We ran r2SCAN+rVV10//rev-vdW-DF2 on loss of one H atom from adsorbed NH2 to the surface, forming NH* and H*, on Al-terminated RuAl(100) (remark: not checked against measurements) and found that its reaction energy relative to isolated adsorbed species, without coadsorbate interactions is 0.81 eV.
We ran rev-vdW-DF2//r2SCAN+rVV10 on the reaction O-H* + Hf(MeCp)2Me(OMe) → O-Hf(MeCp)2(OMe)* + CH4 (Hf(MeCp)2Me(OMe) = methoxo(methyl)bis(methylcyclopentadienyl)hafnium) on a-HfO2 with a surface OH coverage of 6.7 per nm² (1.19 nm² cell) (remark: not checked against measurements; one patch of a glass that a learned potential made) and found that its energy change of reaction from isolated reactants to adsorbed products is -2.59 eV, its ΔE_rxn (separated reactants → separated products) is -2.32 eV and its desorption energy of the gaseous by-product is 0.28 eV.
We ran optB88-vdW//rev-vdW-DF2 on the H-transfer step from adsorbed CH3C(C)CHC(CH3)CHO to the Ru(10-11) surface, CH3C(C)CHC(CH3)CHO* → CH3C(C)CC(CH3)CHO* + H* (remark: not checked against measurements) and found that its reaction energy relative to isolated adsorbed species, without coadsorbate interactions is -0.11 eV.
When the reaction SiH2Cl* → SiH2* + Cl* on Si-terminated hexagonal MoSi2(10-11) is calculated with optB88-vdW//rev-vdW-DF2 (remark: not checked against measurements; a pose with a barely broken bond is lower), the reaction energy relative to isolated adsorbed species, without coadsorbate interactions is -0.55 eV.